compound; symmetry; theory; electron–phonon coupling constant λ; share of the total EPC constant due to the three lowest-frequency phonon branches [%]; superconducting critical temperature T_c [K]; superconducting critical temperature T_c (anisotropic calculation) [K]; Sommerfeld constant γ including the electron-phonon factor (1 + λ) [mJ/(K² mol of formula units)]; electronic density of states N(E_F) for both spin directions [per eV per atom]
In2Ni; Fm-3m; r2SCAN; 0.27; 38; 0.00; 0.00; 3.9; 0.43
In2Ir3Ti2; R-3m; r2SCAN; 0.25; 33; 0.00; 0.00; 7.8; 0.38